Computed values

Crystal; Method; Remark; per-path rate constant for hopping in the lowest-barrier direction at 25 °C [s⁻¹]; per-path rate constant for hopping in the lowest-barrier direction at 100 °C [s⁻¹]; per-path rate constant for hopping in the lowest-barrier direction at 250 °C [s⁻¹]; per-path rate constant for hopping in the lowest-barrier direction at 400 °C [s⁻¹]
Na_1 on Al(111); transition-state theory on r2SCAN+rVV10; "this method missed its lab check on barriers; only a scale, as the barrier is under 3 kT"; 6.9e+11; 7.6e+11; 8.3e+11; 8.8e+11